First-principles data

We ran DFT (LDA) on CdAs$_{2}$ (cadmium diarsenide) (I4$_{1}$22) and found that its formation energy is -0.02 eV atom⁻¹. As measured, CdAs2 (I4122) has a formation enthalpy of -17.5 kJ/mol (tetragonal, 298 K).
When MgSiAsP (I2$_{1}$2$_{1}$2$_{1}$) ((1+1) SL) is calculated with PET-MAD-S 1.6 (machine-learned potential), the formation energy is -0.46 eV atom⁻¹.